Simulation summary

zinc-blende GaAs, Mg-S pair (MgGa–SAs), charge 0, atom: As with 3 Ga at 2.42 to 2.43 Å and 1 Mg at 2.55 Å, 2.5 Å from the defect by PBEsol ΔSCF on r2SCAN geometries (remark: such values missed their lab check; one k-point can split like atoms by about 0.3 eV) => core-level As 3d binding-energy shift (relative to the perfect crystal) -0.39 eV
Al₂O₃ on (110)-oriented In₀.₅Ga₀.₅As, As atom (bonded to 1 Si at 2.42 Å, 1 Ga at 2.48 Å and 1 In at 2.67 Å; bonded to the added Si; 0.5 Å into the In0.5Ga0.5As from the interface) at a Ga dangling bond (backed by three As) with Si in place of the Ga (charge +1; spin moment 1 μB; 1.0 Å into the In0.5Ga0.5As from the interface) in a stack by PBEsol ΔSCF on HSE06 geometries (remark: atoms' shifts narrowly missed their lab check; one small model of the interface; the alloy is an ordered stand-in; the mean of any spin-split line) => core-level As 3d binding-energy shift (relative to the same atom without the defect) 0.50 eV